First-principles data

## Bi2Te2S, nanosheet
GGA-PBE results
E_mix (reference: Bi2Te3 and Bi2S3 sheets of the same type): 30.63 meV per atom

## NbSSe in P-3m1, #164, nanosheet, 4L
PBE+D3(BJ) results
N(E) within ~0.2 eV of EF: 0.868 states/eV per atom